## tetragonal Ti6CoZn intermetallic [No. 139]
r2SCAN meta-GGA results
resistivity–mean free path product along the worst axis: 32.0 ×10⁻¹⁶ Ω m²

## orthorhombic MnCoAlSi (manganese cobalt aluminum silicide) [No. 47]
r2SCAN meta-GGA results
resistivity–mean free path product along the worst axis: 14.0 ×10⁻¹⁶ Ω m²
current spin polarization: -35 %